Calculated properties

Cu2InGaSe2Te2 (C2) (+1.5% biaxial strain in the (001) plane) was studied in PET-OMAD-S (machine-learned potential), where its average volume per atom equals 25.9 Å³/atom.

YSc4AlN6 (Pmmm) was studied in HSE06, where its average volume per atom equals 11.4 Å³/atom.

Hf4GaSi (I422) was studied in HISS, where its calculated electronic band gap equals 0.00 eV.

CdAgBi (P6_3mc) was studied in HSE06, where its formation energy from the elements equals 0.07 eV/atom.